Simulation summary

Calculations on B3CCe (P4/mbm) with DFT-PBE yield an E_f of -0.41 eV atom⁻¹. With r²SCAN+U, we obtain for F12V5 (P3) an E_f of -3.03 eV atom⁻¹. With r²SCAN+U, we obtain for CoLiMg2O4 (R-3m) an E_f of -2.17 eV atom⁻¹. Calculations on BeCa2IrO6 (Pc) with DFT-r2SCAN yield an E_f of -2.19 eV atom⁻¹. With DFT-r2SCAN, we obtain for AuBaH3 (P4/mbm) an E_f of -0.40 eV atom⁻¹. Calculations on CsHg2TlAs2 (P-3m1) with r²SCAN+rVV10 yield an E_f of -0.22 eV atom⁻¹. Calculations on BaZr(BO3)2 (R-3c) with DFT-r2SCAN yield an E_f of -3.18 eV atom⁻¹. Calculations on NaPZn (F-43m) with DFT-HSE06 yield an E_f of -0.33 eV atom⁻¹.